Computed values

ordered Cd0.2Zn0.8O (space group Immm) by r2SCAN meta-GGA → calculated band-gap energy 0.9 eV
Ga4In2SeS5 (space group Cm), [010], [100] shear strain component = +5.4% by evGW@r2SCAN → calculated band-gap energy 2.5 eV
AlFe14Ge (space group Cmmm) by GGA-PBEsol → density of states within about 0.4 eV of the Fermi energy 0.978 states/eV per atom, spin polarisation near the Fermi level 7.06 %, VRH shear modulus G 91.35 GPa, E_Hill 233.2 GPa, maximum atom-resolved spin moment 2.334 μ_B, Hill-averaged Poisson ratio 0.276
MgPb2Se3 (space group Immm), (001) plane strained biaxially by +2% by DFT-LDA (remark: doubtful) → me* 0.18 m0